According to r²SCAN, Ir3NiCa2As4 in P-4m2, tetragonal has an arsenic 4p occupation number per atom of 3.7 and a centroid of the occupied As 4p PDOS (EF = 0) of -4.69 eV.
According to r²SCAN, Rh4CrMo in Amm2, orthorhombic has a molybdenum 4d occupation number per atom of 5.1, a centroid of the occupied Mo 4d PDOS (EF = 0) of -2.95 eV, a chromium 3d occupation number per atom of 4.9, a centroid of the occupied Cr 3d PDOS (EF = 0) of -2.18 eV, a rhodium 4d occupation number per atom of 8.2 and a centroid of the occupied Rh 4d PDOS (EF = 0) of -3.06 eV.
At the r²SCAN level, SnBaB12 in Fm-3m, cubic shows a boron 2p occupation number per atom of 2.5 and an occupied B 2p band center relative to the valence band maximum of -4.32 eV.
According to r²SCAN, pyrite-type OsS2 has an osmium 5d occupation number per atom of 6.9, an occupied Os 5d band center relative to the valence band maximum of -2.08 eV, a sulfur 3p occupation number per atom of 4.2 and an occupied S 3p band center relative to the valence band maximum of -4.89 eV.
At the r2SCAN+rVV10 level, PbGdAuTe3 in Cmcm shows a gold 5d occupation number per atom of 9.7, an occupied Au 5d band center relative to the valence band maximum of -4.42 eV, a tellurium 5s occupation number per atom of 1.8, an occupied Te 5s band center relative to the valence band maximum of -11.31 eV, a tellurium 5p occupation number per atom of 4.5 and an occupied Te 5p band center relative to the valence band maximum of -2.73 eV.
According to r2SCAN+rVV10, RbBiSiTe4 in P21/m has a tellurium 5s occupation number per atom of 1.8, an occupied Te 5s band center relative to the valence band maximum of -10.61 eV, a tellurium 5p occupation number per atom of 4.5 and an occupied Te 5p band center relative to the valence band maximum of -2.06 eV.
According to r²SCAN, Zn5Au6Zr in Cmmm, orthorhombic has a zirconium 4d occupation number per atom of 3.4, a centroid of the occupied Zr 4d PDOS (EF = 0) of -2.93 eV, a gold 5d occupation number per atom of 9.7, a centroid of the occupied Au 5d PDOS (EF = 0) of -5.19 eV, a zinc 3d occupation number per atom of 10 and a centroid of the occupied Zn 3d PDOS (EF = 0) of -7.90 eV.
According to r²SCAN, TiCoAl in Pnma has a titanium 3d occupation number per atom of 2.9, a centroid of the occupied Ti 3d PDOS (EF = 0) of -2.06 eV, a cobalt 3d occupation number per atom of 8.0, a centroid of the occupied Co 3d PDOS (EF = 0) of -1.99 eV, an aluminum 3p occupation number per atom of 2.5 and a centroid of the occupied Al 3p PDOS (EF = 0) of -3.35 eV.
At the r²SCAN level, Pt2RhLa6 in P21/c, monoclinic shows a platinum 5d occupation number per atom of 8.9 and a centroid of the occupied Pt 5d PDOS (EF = 0) of -3.59 eV.
At the r²SCAN level, La2Pd4Zn3Ga in P-4m2 shows a zinc 3d occupation number per atom of 10, a centroid of the occupied Zn 3d PDOS (EF = 0) of -7.35 eV, a gallium 4s occupation number per atom of 1.3, a centroid of the occupied Ga 4s PDOS (EF = 0) of -6.42 eV, a gallium 4p occupation number per atom of 2.3 and a centroid of the occupied Ga 4p PDOS (EF = 0) of -2.78 eV.
According to r²SCAN, BiRbCs2F6 in Fm-3m, cubic has a cesium 5p occupation number per atom of 6.0, an occupied Cs 5p band center relative to the valence band maximum of -7.02 eV, a rubidium 4p occupation number per atom of 6.0, an occupied Rb 4p band center relative to the valence band maximum of -8.27 eV, a bismuth 6s occupation number per atom of 1.8 and an occupied Bi 6s band center relative to the valence band maximum of -7.13 eV.
At the r2SCAN+rVV10 level, CsRb2Tl3Cl6 in C2/m shows a thallium 6p occupation number per atom of 0.7, a chlorine 3p occupation number per atom of 5.6 and an occupied Cl 3p band center relative to the valence band maximum of -1.52 eV.